First-principles data

| compound | symmetry | case | experimental value | method | result |
|---|---|---|---|---|---|
| BeCo<sub>2</sub>SiY<sub>2</sub>(011) | C2/m | - | - | DFT-r2SCAN | electron work function 2.4 eV |
| IrAsTe | P213 | interstitial H | - | r²SCAN+rVV10, against HSE06's band edges | donor depth below E<sub>c</sub> 0.08 eV; acceptor ionisation energy (E<sub>A</sub> − E<sub>V</sub>) 1.38 eV; distance of the deepest charge transition level from the closer band edge 0.08 eV; defect formation energy of interstitial hydrogen in the +1 charge state for E<sub>F</sub> at the top of the valence band 0.66 eV |
| ordered CuGa<sub>0.5</sub>Al<sub>0.5</sub>S<sub>2</sub> | I-4 | point defect P<sub>S</sub> | - | the study of a defect (r²SCAN, against HSE06's band edges) | ΔE<sub>f</sub> of the defect at midgap under optimal growth conditions for its formation 0.68 eV |
| PdMo13S26 | R3 | - | - | HSE06+D3 | calculated electronic band gap 1.4 eV |
| CsS<sub>3</sub>Ta | Cmc2<sub>1</sub> | - | - | r²SCAN+rVV10 | ΔE<sub>f</sub> -1.4 eV/atom |
| GaIrO<sub>12</sub>W<sub>2</sub>Y<sub>2</sub> | Pc | - | - | DFT-HSE06 | calculated electronic band gap 2.4 eV |
| LiO<sub>6</sub>Rh<sub>3</sub> | Pnnm | - | - | DFT-r2SCAN | V/N 10 Å^3/atom |
| AlIO<sub>6</sub>Zn | P-31c | - | - | DFT-r2SCAN | bulk modulus B<sub>0</sub> 149 GPa |
| Ca<sub>2</sub>Hf<sub>3</sub>O<sub>10</sub>S<sub>2</sub>Sr<sub>4</sub> | P2<sub>1</sub>/c | - | - | DFT-r2SCAN | ΔE<sub>f</sub> -3.3 eV/atom |
| Ga<sub>8</sub>O<sub>27</sub>STi<sub>8</sub> | P1 | gap: HSE06, wavelength: 589, thickness: 500 | - | an independent-particle absorption spectrum (r²SCAN, shifted to HSE06's gap) | calculated absorption onset relative to the band gap 0.05 eV; n(589 nm) 2.03; optical birefringence at 589 nm 0.149 |
| Be<sub>2</sub>CdS<sub>3</sub>(100) | Cmc2<sub>1</sub> | - | - | DFT-r2SCAN | γ<sub>surf</sub> 0.5 J/m² |
| La<sub>2</sub>O<sub>6</sub>W | P-3 | - | - | r²SCAN+U | bulk modulus B<sub>0</sub> 127 GPa |
| Al<sub>2</sub>GaN<sub>3</sub> | Cmc2<sub>1</sub> | - | - | r²SCAN+rVV10 | total magnetic moment per atom 0.0 μB/atom |
| Al<sub>6</sub>C<sub>9</sub>HgSb<sub>2</sub>Zr<sub>6</sub> | P-3m1 | - | - | r²SCAN+rVV10 | calculated density 5.99 g cm⁻³; crystal binding energy relative to isolated atoms 6.20 eV/atom; density of states at the Fermi level 0.11 per eV per atom |
| F<sub>4</sub>La<sub>2</sub>LiO<sub>8</sub>Ta<sub>2</sub>Y | C2/c | ion: Bi3+, site: Y | - | r²SCAN with spin-orbit coupling, ΔSCF scaled to measurement | E<sub>abs</sub>(Bi³⁺, A band) 4.50 eV |
| NU | R-3m | - | NU (Fm-3m): shear modulus 97 GPa, Young's modulus 265 GPa | DFT-r2SCAN | shear modulus 92 GPa; Young's modulus of elasticity 237 GPa |
| AsInTeZn(010) | Cc | - | - | r²SCAN+rVV10 | γ<sub>surf</sub> 0.5 J/m² |
| AlGe<sub>8</sub> | C2/m | - | - | DFT-r2SCAN | bulk modulus B<sub>0</sub> 67 GPa |
| CaPd9Hg2 | I4/mmm | (001) surface | - | DFT-r2SCAN | γ<sub>surf</sub> 1.3 J/m² |
| Be<sub>49</sub>C<sub>17</sub>N<sub>10</sub> | R3m | - | - | DFT-HSE06 | calculated electronic band gap 0.0 eV |
| ScInSe3 | R3m | - | - | DFT-HSE06 | calculated electronic band gap 1.8 eV |
| In17NbMo2TcO36 | P1 | - | - | DFT-HSE06 | calculated electronic band gap 2.2 eV |
| LiCuTe | F-43m | - | - | r²SCAN+rVV10 | total magnetic moment per atom 0.0 μB/atom |
| AgMo<sub>2</sub>S<sub>6</sub>Ta | Cmc2<sub>1</sub> | - | - | r²SCAN+rVV10 | V/N 19 Å^3/atom |